Computed values

Co<sub>3</sub>CuNi<sub>4</sub> (P4mm, #99) was studied in PET-OMat-S (machine-learned potential), where its ΔE<sub>f</sub> equals 0.03 eV per atom.
Within MACE-MPA-0+D3(BJ) (machine-learned potential), In<sub>4</sub>N<sub>5</sub>Y (Immm, #71) is found to have a ΔE<sub>f</sub> of -0.28 eV per atom.
Within LDA, Ge<sub>2</sub>NiPd<sub>3</sub>Si<sub>2</sub> (Pm, #6) (remark: doubtful: it includes the strain energy of another functional's geometry) is found to have a ΔE<sub>f</sub> of -0.49 eV per atom.
Ni<sub>2</sub>O<sub>5</sub>Si (Cmc2<sub>1</sub>, #36) was studied in PBE+U, where its ΔE<sub>f</sub> equals -1.67 eV per atom.
Within PBEsol, A15-type GeV<sub>3</sub> is found to have a ΔE<sub>f</sub> of -0.38 eV per atom. As measured, it has a formation enthalpy of -141.2 kJ/mol (cubic, 298 K).
CaO<sub>4</sub>Zn<sub>3</sub> (C2/m, #12) was studied in LDA, where its ΔE<sub>f</sub> equals -1.99 eV per atom.
In<sub>2</sub>PdSn (P3m1, #156) was studied in PBE, where its ΔE<sub>f</sub> equals -0.15 eV per atom.
Within r2SCAN, Li2MgIn (Fm-3m) is found to have a ΔE<sub>f</sub> of -0.28 eV per atom.
Within PW91, Cd3Y2In3 (P-6m2) is found to have a ΔE<sub>f</sub> of -0.12 eV per atom.
InN<sub>8</sub>ScY<sub>6</sub> (P2/m, #10) was studied in PBEsol, where its ΔE<sub>f</sub> equals -1.63 eV per atom.
Hg<sub>2</sub>IP (R3m, #160) was studied in PBE (remark: doubtful: it includes the strain energy of another functional's geometry), where its ΔE<sub>f</sub> equals -0.10 eV per atom.
GaLuSn (Imma, #74) was studied in r2SCAN+rVV10 (remark: doubtful: it includes the strain energy of another functional's geometry), where its ΔE<sub>f</sub> equals -0.36 eV per atom.
MoSe<sub>7</sub>TeW<sub>3</sub> (Cm, #8) was studied in rVV10, where its ΔE<sub>f</sub> equals -0.43 eV per atom.
Within PBEsol, Li6ZnCl8 (Fm-3m) is found to have a ΔE<sub>f</sub> of -1.74 eV per atom.
Ge<sub>2</sub>Pd<sub>6</sub>Si (P-6, #174) was studied in RPBE (remark: doubtful: it includes the strain energy of another functional's geometry), where its ΔE<sub>f</sub> equals -0.54 eV per atom.
Within PBE, F<sub>3</sub>In<sub>4</sub>N<sub>3</sub> (C2, #5) (remark: doubtful: it includes the strain energy of another functional's geometry) is found to have a ΔE<sub>f</sub> of -0.83 eV per atom.